{"compound": "TlGeI3", "space_group": "P21/m, No. 11", "method": "DFT-LDA", "hole effective mass (harmonic mean over directions) [m0]": 1.055}
{"compound": "YAlN2", "space_group": "P4/mmm, No. 123", "system": "same cell size and shape as YScN2", "method": "DFT-LDA", "remark": "without LO-TO splitting", "ω_max(Γ) [cm^-1]": 561}